Calculated properties

cubic Laves phase HfZn₂, Zr substitutional on Hf (Zr_Hf), substituted fraction x = 1/8 / r²SCAN / density of states within about 0.4 eV of the Fermi level 0.876 states/eV per atom
ordered Ba₀.₂Sr₀.₈ (#166), neutral Sr vacancy (V_Sr) (next to 3 Ba and 9 Sr), simulation box of 35 atoms / optB88-vdW / density of states within about 0.4 eV of the Fermi level 1.339 states/eV per atom
Ru₃Ir₅ (#38) / LDA / density of states within about 0.4 eV of the Fermi level 1.033 states/eV per atom
RuIr₂NiAl₄ (#166), Fe substitutional on Al (Fe_Al) (next to 4 Ir, 1 Ni and 3 Ru), 25% Fe-doped / PBE / density of states within about 0.4 eV of the Fermi level 0.478 states/eV per atom / spin polarisation near the Fermi level -17.90 % / net spin moment of the cell 4.192 μB / largest spin moment on one atom 3.256 μB
CsCl-type LiHg, neutral interstitial H atom (Hᵢ), simulation box of 32 atoms / RPBE / density of states within about 0.4 eV of the Fermi level 0.304 states/eV per atom
ZrTiN2 (R-3m), V substituting for Ti, 25% V / PBE / density of states within about 0.4 eV of the Fermi level 0.374 states/eV per atom / spin polarisation near the Fermi level 0.45 % / largest spin moment on one atom 1.230 μB
delafossite PdCoO₂ (#166) / PBEsol / density of states within about 0.4 eV of the Fermi level 0.324 states/eV per atom
IrCu (#166), neutral interstitial B atom (Bᵢ), simulation box of 32 atoms / r²SCAN / density of states within about 0.4 eV of the Fermi level 0.840 states/eV per atom
ordered Ta₀.₅Nb₀.₅N (#187) / PBE / density of states within about 0.4 eV of the Fermi level 0.091 states/eV per atom
HfTi₅N₆ (#12) / optB88-vdW / density of states within about 0.4 eV of the Fermi level 0.404 states/eV per atom
Ti3CrN4 (P4/mmm), P substituting for N (next to 1 Cr and 5 Ti), 1 in 16 / r²SCAN / density of states within about 0.4 eV of the Fermi level 0.428 states/eV per atom / spin polarisation near the Fermi level 1.90 % / net spin moment of the cell 0.509 μB / largest spin moment on one atom 2.813 μB
IrSn2 (Fm-3m), Pt substituting for Ir, 12.5% Pt / revPBE (remark: doubtful) / density of states within about 0.4 eV of the Fermi level 0.425 states/eV per atom